When CuPSe4 [C2/c] is calculated with r2SCAN+rVV10, the mean Bader basin volume (Cu) is 15.6 Å³, the mean Bader basin volume (P) is 14.9 Å³ and the mean Bader basin volume (Se) is 32.8 Å³.

When Cr2Fe5 [I4/mmm] is calculated with r²SCAN, the mean Bader basin volume (Cr) is 12.1 Å³ and the mean Bader basin volume (Fe) is 12.1 Å³.